| Compound | System | Theory | Remark | Result |
|---|---|---|---|---|
| amorphous SiO2 surface with an OH density of 4.1 nm⁻² | reaction O-H* + MoCp2H2 → O-MoH(C5H5)2* + H2 (MoCp2H2 = bis(cyclopentadienyl)dihydridomolybdenum) at a full inhibitor layer of (dimethylamino)trimethylsilane (bound by SiMe3(NMe2) + H* → SiC3H9* + C2H7N; 2.8 per nm²), 1.45 nm² periodic slab, gas held at 10 Pa | transition-state theory on r2SCAN+rVV10 | not checked against measurements; from a constrained structure, not a true saddle; one patch of a glass that a learned potential made; the slab has a lower form; with estimated vibrations | log10 of the forward prefactor in s⁻¹ at 250 °C, with the adsorbed state as the initial state 12.7; log10 k_fwd (k_fwd in s⁻¹, adsorbed reactant) at 250 °C -21.7 |
| Si | Ta_Si, charge -1, spin 1, about Td symmetry, nucleus: Si with 4 Si at 2.36 Å, 8.05 Å from the atom with the most spin, mean of 24 alike | PBEsol on HSE06 geometries | the isotropic part lacks core polarization | isotropic HFCC of ²⁹Si -1.22 MHz; ²⁹Si anisotropic hyperfine parameter b (with A∥ = a + 2b) -0.07 MHz |
| porous OSG low-k dielectric (SiCOH) with Si:CH3 = 3:2 (represented by Si27C18O45H54) | one Xe atom, in the limiting constriction of one cell, whose centre lies 2.45 Å from the nearest atom of the undistorted network, shortest contact 2.88 Å for Xe···H | r2SCAN+rVV10 | the glass is a bond-switching model; the top is approximate, as no saddle converged | length of the jump through the saddle point 3.8 Å; largest net host-atom displacement for the hop across the barrier 0.2 Å; single-hop migration barrier from the shallower site (coarser settings) 0.12 eV; single-jump Ea from the more stable side (coarser settings) 0.12 eV |
| amorphous Si3N4, surface groups: 4.3 NH2/nm² + 4.3 NH/nm² | reaction Ru(tmm)(CO)3 → Ru(tmm)(CO)2* + CO (Ru(tmm)(CO)3 = tricarbonyl(trimethylenemethane)ruthenium), surface cell area 1.16 nm² | optB88-vdW//r2SCAN+rVV10 | not checked against measurements; its edge-sharing tetrahedra may be unusually reactive; one patch of a glass that a learned potential made; the slab has a lower form | E(adsorbed products) − E(separated reactants) 0.00 eV; ΔE_rxn (separated reactants → separated products) 0.27 eV; byproduct desorption energy, E_des 0.27 eV |
| 4-formula-unit SrTiO3 perovskite supercell with 1 La substituted for Sr and 1 Al for Ti | lowest arrangement found, (001) film clamped to the lattice of SrMoO3, space group P1, pseudocubic axes a ≤ b, single domain at 0 K and fixed strain | DFT-PBEsol | the same calculation in r2SCAN+rVV10 missed its lab check; for one orientation of the dopants; the cell is polar, so this may be a frozen ferroelectric's response; omits the quantum motion that keeps real SrTiO3 non-polar | mean static relative permittivity 84.9; static εr perpendicular to the film surface 52.6; static relative permittivity along the a axis 93.3; static dielectric tensor component εbb 109; static dielectric constant along c 52.6 |
| the second transition state in the aqueous cleavage of the Si-Si bond of Si(OH)3-SiH3 (a cluster model of silicon) by NH3 | 3 further explicit waters, etchant at 1 mol/L, associative path; at this point: Si-Si breaks | ωB97M-V/SMD//B3LYP-D4 | - | Wiberg bond index (WBI) for the Si-Si bond to the departing group 0.20; partial charge on the central Si from IAO population analysis 1.86 e; IAO-derived partial atomic charge on the Si being displaced -0.26 e |
| RuCp2 adsorbed on bare α-Al2O3(0001) | adsorbed without dissociation, 0.73/nm² | HSE06-D3//r2SCAN+rVV10 | not checked against measurements | adsorption energy E_ads (negative = exothermic) -1.55 eV |
| Cl at the Cu(111)/Al-terminated wurtzite AlN(0001) coincidence interface | areal solute density 1/0.72 nm⁻², commensurate 13:9 surface cells, θ = 13.9°, ε(AlN) = -2.2%, -2.2% | DFT-PBEsol | the same calculation in r2SCAN missed its lab check; an idealized interface, with no sites tried inside the AlN; the conductor would break within itself first | free-surface minus interface segregation energy per solute atom (Rice-Wang, negative = embrittling), with the solute on the Cu fracture surface -1.98 eV |